First-principles data

reaction Ta((CH3)3CN)(HN(CH3)2)(NH2)* → Ta((CH3)3CN)(NH2)* + HN(CH3)2* on N-terminated ε-TaN(10-11); rev-vdW-DF2 (remark: the saddle is mainly another motion than the bond's breaking); Ta-N bond length in the transition state (breaking bond) 4.25 Å; abs(ν_imag) at the TS, rigid slab 74 cm⁻¹; net QTAIM charge on the adsorbate in the transition state 0.38 e; change in forward activation energy on including zero-point energy -0.07 eV